gaseous Sn(SH), name: (sulfanyl)tin
functional: binary-encounter-Bethe (BEB) theory on Hartree-Fock orbitals with an ωB97M-V threshold
remark: not checked against measurements
maximum total electron ionization cross section σ_max: 9.21 Å²
peak position of the electron-impact ionization cross section: 50 eV

gaseous CrBr4, name: chromium tetrabromide
functional: binary-encounter-Bethe (BEB) theory on Hartree-Fock orbitals with an ωB97M-V threshold
remark: not checked against measurements; its ionization threshold is unsure; Hartree-Fock's electronic state may differ from DFT's
maximum total electron ionization cross section σ_max: 17.7 Å²
peak position of the electron-impact ionization cross section: 66 eV

gaseous WOCl4(AsH3), name: (arsine)tetrachlorooxotungsten
functional: binary-encounter-Bethe (BEB) theory on Hartree-Fock orbitals with an ωB97M-V threshold
remark: not checked against measurements; Hartree-Fock's electronic state may differ from DFT's
maximum total electron ionization cross section σ_max: 21.1 Å²
peak position of the electron-impact ionization cross section: 74 eV

gaseous Ti(O)H, name: hydridooxotitanium
functional: binary-encounter-Bethe (BEB) theory on Hartree-Fock orbitals with an ωB97M-V threshold
remark: not checked against measurements; its ionization threshold is unsure; Hartree-Fock's electronic state may differ from DFT's
maximum total electron ionization cross section σ_max: 6.62 Å²
peak position of the electron-impact ionization cross section: 68 eV

gaseous Si(nPr), name: propylsilicon
functional: binary-encounter-Bethe (BEB) theory on Hartree-Fock orbitals with an ωB97M-V threshold
remark: not checked against measurements
maximum total electron ionization cross section σ_max: 12.3 Å²
peak position of the electron-impact ionization cross section: 64 eV

gaseous InFBr2, name: dibromofluoroindium
functional: binary-encounter-Bethe (BEB) theory on Hartree-Fock orbitals with an ωB97M-V threshold
remark: not checked against measurements
maximum total electron ionization cross section σ_max: 11.5 Å²
peak position of the electron-impact ionization cross section: 75 eV

gaseous WOF, name: fluorooxotungsten
functional: binary-encounter-Bethe (BEB) theory on Hartree-Fock orbitals with an ωB97M-V threshold
remark: not checked against measurements; Hartree-Fock's electronic state may differ from DFT's
maximum total electron ionization cross section σ_max: 6.62 Å²
peak position of the electron-impact ionization cross section: 91 eV

gaseous Ti(NH3), name: amminetitanium
functional: binary-encounter-Bethe (BEB) theory on Hartree-Fock orbitals with an ωB97M-V threshold
remark: not checked against measurements; Hartree-Fock's electronic state may differ from DFT's
maximum total electron ionization cross section σ_max: 9.79 Å²
peak position of the electron-impact ionization cross section: 40 eV

gaseous AsH(vinyl), name: hydrido(vinyl)arsenic
functional: binary-encounter-Bethe (BEB) theory on Hartree-Fock orbitals with an ωB97M-V threshold
remark: not checked against measurements
maximum total electron ionization cross section σ_max: 9.21 Å²
peak position of the electron-impact ionization cross section: 64 eV

gaseous SbClBr, name: bromochloroantimony
functional: binary-encounter-Bethe (BEB) theory on Hartree-Fock orbitals with an ωB97M-V threshold
remark: not checked against measurements
maximum total electron ionization cross section σ_max: 11.5 Å²
peak position of the electron-impact ionization cross section: 60 eV

gaseous MoCl(PMe3)2, name: chlorobis(trimethylphosphine)molybdenum
functional: binary-encounter-Bethe (BEB) theory on Hartree-Fock orbitals with an ωB97M-V threshold
remark: not checked against measurements; Hartree-Fock's electronic state may differ from DFT's
maximum total electron ionization cross section σ_max: 33.8 Å²
peak position of the electron-impact ionization cross section: 69 eV

gaseous WH2F3, name: trifluorodihydridotungsten
functional: binary-encounter-Bethe (BEB) theory on Hartree-Fock orbitals with an ωB97M-V threshold
remark: not checked against measurements; Hartree-Fock's electronic state may differ from DFT's
maximum total electron ionization cross section σ_max: 7.52 Å²
peak position of the electron-impact ionization cross section: 105 eV

gaseous Ir(Me-amd)(CO)2, name: dicarbonyl(N,N'-dimethylacetamidinato)iridium
functional: binary-encounter-Bethe (BEB) theory on Hartree-Fock orbitals with an ωB97M-V threshold
remark: not checked against measurements; Hartree-Fock's electronic state may differ from DFT's
maximum total electron ionization cross section σ_max: 24.5 Å²
peak position of the electron-impact ionization cross section: 82 eV

gaseous BMe(OEt), name: ethoxo(methyl)boron
functional: binary-encounter-Bethe (BEB) theory on Hartree-Fock orbitals with an ωB97M-V threshold
remark: not checked against measurements
maximum total electron ionization cross section σ_max: 11.6 Å²
peak position of the electron-impact ionization cross section: 78 eV

gaseous In(NCO), name: (isocyanato)indium
functional: binary-encounter-Bethe (BEB) theory on Hartree-Fock orbitals with an ωB97M-V threshold
remark: not checked against measurements
maximum total electron ionization cross section σ_max: 8.23 Å²
peak position of the electron-impact ionization cross section: 85 eV

gaseous Sc(OMe)3, name: trimethoxoscandium
functional: binary-encounter-Bethe (BEB) theory on Hartree-Fock orbitals with an ωB97M-V threshold
remark: not checked against measurements; Hartree-Fock's electronic state may differ from DFT's
maximum total electron ionization cross section σ_max: 16.4 Å²
peak position of the electron-impact ionization cross section: 85 eV

gaseous tBuSH, name: tert-butanethiol
functional: binary-encounter-Bethe (BEB) theory on Hartree-Fock orbitals with an ωB97M-V threshold
maximum total electron ionization cross section σ_max: 14.5 Å²

gaseous MoEt, name: ethylmolybdenum
functional: binary-encounter-Bethe (BEB) theory on Hartree-Fock orbitals with an ωB97M-V threshold
remark: not checked against measurements; Hartree-Fock's electronic state may differ from DFT's
maximum total electron ionization cross section σ_max: 12.1 Å²
peak position of the electron-impact ionization cross section: 66 eV

gaseous Zn(acac), name: (acetylacetonato)zinc
functional: binary-encounter-Bethe (BEB) theory on Hartree-Fock orbitals with an ωB97M-V threshold
remark: not checked against measurements
maximum total electron ionization cross section σ_max: 16.0 Å²
peak position of the electron-impact ionization cross section: 84 eV

gaseous NbF5(CO), name: carbonylpentafluoroniobium
functional: binary-encounter-Bethe (BEB) theory on Hartree-Fock orbitals with an ωB97M-V threshold
remark: not checked against measurements; its ionization threshold is unsure; Hartree-Fock's electronic state may differ from DFT's
maximum total electron ionization cross section σ_max: 9.99 Å²
peak position of the electron-impact ionization cross section: 122 eV

gaseous Mo(CF3)Cl5, name: pentachloro(trifluoromethyl)molybdenum
functional: binary-encounter-Bethe (BEB) theory on Hartree-Fock orbitals with an ωB97M-V threshold
remark: not checked against measurements; Hartree-Fock's electronic state may differ from DFT's
maximum total electron ionization cross section σ_max: 21.9 Å²
peak position of the electron-impact ionization cross section: 83 eV

gaseous RuOCl4, name: tetrachlorooxoruthenium
functional: binary-encounter-Bethe (BEB) theory on Hartree-Fock orbitals with an ωB97M-V threshold
remark: not checked against measurements; Hartree-Fock's electronic state may differ from DFT's
maximum total electron ionization cross section σ_max: 16.5 Å²
peak position of the electron-impact ionization cross section: 78 eV

gaseous RhI2, name: rhodium diiodide
functional: binary-encounter-Bethe (BEB) theory on Hartree-Fock orbitals with an ωB97M-V threshold
remark: not checked against measurements; Hartree-Fock's electronic state may differ from DFT's; a ground state's spin is unsure
maximum total electron ionization cross section σ_max: 14.8 Å²
peak position of the electron-impact ionization cross section: 57 eV

gaseous GaH2Br, name: bromodihydridogallium
functional: binary-encounter-Bethe (BEB) theory on Hartree-Fock orbitals with an ωB97M-V threshold
remark: not checked against measurements
maximum total electron ionization cross section σ_max: 7.84 Å²
peak position of the electron-impact ionization cross section: 64 eV

gaseous SiF3(OSiMe3), name: trifluoro(trimethylsiloxy)silane
functional: binary-encounter-Bethe (BEB) theory on Hartree-Fock orbitals with an ωB97M-V threshold
remark: not checked against measurements
maximum total electron ionization cross section σ_max: 16.8 Å²
peak position of the electron-impact ionization cross section: 88 eV

gaseous HF, name: hydrogen fluoride
functional: binary-encounter-Bethe (BEB) theory on Hartree-Fock orbitals with an ωB97M-V threshold
remark: not checked against measurements
maximum total electron ionization cross section σ_max: 1.69 Å²
peak position of the electron-impact ionization cross section: 116 eV

gaseous AlMe2(NSi2H6), name: (disilylamido)dimethylaluminium
functional: binary-encounter-Bethe (BEB) theory on Hartree-Fock orbitals with an ωB97M-V threshold
remark: not checked against measurements
maximum total electron ionization cross section σ_max: 18.6 Å²
peak position of the electron-impact ionization cross section: 68 eV

gaseous Rh(MeCp)(C2H4), name: (ethylene)(methylcyclopentadienyl)rhodium
functional: binary-encounter-Bethe (BEB) theory on Hartree-Fock orbitals with an ωB97M-V threshold
remark: not checked against measurements; Hartree-Fock's electronic state may differ from DFT's
maximum total electron ionization cross section σ_max: 24.5 Å²
peak position of the electron-impact ionization cross section: 75 eV

gaseous Se(SMe)2, name: bis(methanethiolato)selenium
functional: binary-encounter-Bethe (BEB) theory on Hartree-Fock orbitals with an ωB97M-V threshold
remark: not checked against measurements
maximum total electron ionization cross section σ_max: 17.2 Å²
peak position of the electron-impact ionization cross section: 64 eV

gaseous MgCl(NMe2), name: chloro(dimethylamido)magnesium
functional: binary-encounter-Bethe (BEB) theory on Hartree-Fock orbitals with an ωB97M-V threshold
remark: not checked against measurements
maximum total electron ionization cross section σ_max: 13.9 Å²
peak position of the electron-impact ionization cross section: 69 eV

gaseous CuF, name: copper monofluoride
functional: binary-encounter-Bethe (BEB) theory on Hartree-Fock orbitals with an ωB97M-V threshold
remark: not checked against measurements; its ionization threshold is unsure; Hartree-Fock's electronic state may differ from DFT's
maximum total electron ionization cross section σ_max: 4.48 Å²
peak position of the electron-impact ionization cross section: 136 eV

gaseous InF3, name: indium trifluoride
functional: binary-encounter-Bethe (BEB) theory on Hartree-Fock orbitals with an ωB97M-V threshold
remark: not checked against measurements
maximum total electron ionization cross section σ_max: 6.44 Å²
peak position of the electron-impact ionization cross section: 124 eV